Computed values

DD-PBE0 on HSE06 geometries predicts that Nb on Hf's site next to Si on Hf's site in monoclinic HfO2 (P21/c) (charge -2, spin 1/2, about C1 symmetry, nucleus: Si with 3 O at 1.65 to 1.70 Å, part of the defect, 3.71 Å from the atom with the most spin) (remark: may be spin-contaminated) has a Voronoi atomic spin population ρ of -0.597 electrons.